Calculated properties

FeMoCa2Si2 (P-4m2)
functional: PBE
density of states within about 0.2 eV of the Fermi level: 0.621 states/eV per atom
spin polarisation near the Fermi level: 30.78 %
largest spin moment on one atom: 2.318 μB

WNbSe2Te2 (P3m1)
functional: PBE
density of states within about 0.2 eV of the Fermi level: 0.569 states/eV per atom

NbMo (Cmmm), +2.25% shear strain between [010] and [100]
functional: WC
density of states within about 0.2 eV of the Fermi level: 0.639 states/eV per atom
mean Fermi velocity: 7.487 10⁵ m/s

MoReS2Te2 (P3m1), +2% biaxial strain in the (0001) plane, other dimensions held
functional: LDA
density of states within about 0.2 eV of the Fermi level: 0.478 states/eV per atom

NbCrO4 (I-4m2), +1% biaxial strain in the (001) plane
functional: revTPSS
density of states within about 0.2 eV of the Fermi level: 0.056 states/eV per atom
spin polarisation near the Fermi level: 72.48 %
largest spin moment on one atom: 2.791 μB

VCoO4 (Cmmm)
functional: LDA
density of states within about 0.2 eV of the Fermi level: 0.503 states/eV per atom

SnCu4Mg (F-43m)
functional: PBEsol
remark: doubtful
density of states within about 0.2 eV of the Fermi level: 0.147 states/eV per atom

LiZr2S4 (C2/m)
functional: PBEsol
density of states within about 0.2 eV of the Fermi level: 0.316 states/eV per atom